First-principles data

[rev-vdW-DF2] *AlHCl2 → *AlCl2 + *H over Mo(110): Al-H separation at the saddle point for the dissociating bond = 2.11 angstrom, absolute value of the transition-state imaginary frequency, frozen slab = 574 cm-1, net atomic Bader charges summed over the adsorbate in the transition state = -0.32 e, ZPE correction to E_a,fwd = -0.06 eV